- Ag₂Zn₂O₅ in Pna2₁: r2SCAN+rVV10 computed Eg^dir 1.08 eV
- Co₂TiIn(101̄1) surface in P6₃/mmc: r²SCAN WF 4.16 eV
- CoSb₂Te₅ in C2/m: r2SCAN+rVV10 computed bandgap energy 0.00 eV
- Fe4Ti3O12 in C2/m: r2SCAN+U bulk elastic modulus 176 GPa
- ZnScO₂ in P4̄m2: r²SCAN volume per atom 12.5 Å³ per atom
- BiSnGeO₅ in P4/mmm: r2SCAN+rVV10 magnetic moment 0.00 μ_B/atom
- Mn2CrS3 in C2/c: HSE06 computed Eg^dir 1.94 eV
- Co₃MnSe₄ in P4̄2m: r2SCAN+rVV10 heat of formation -0.35 eV/atom